Computed values

[HSE06 on r2SCAN geometries] amorphous InGaZnO4 (cooled at 270 K/ps), Zn atom (bonded to 4 O at 1.86 to 2.04 Å), defect-free, quenched sample 4 (remark: such values missed their lab check; a learned potential made the glass): ⁶⁷Zn NQCC (C_Q) = -24.5 MHz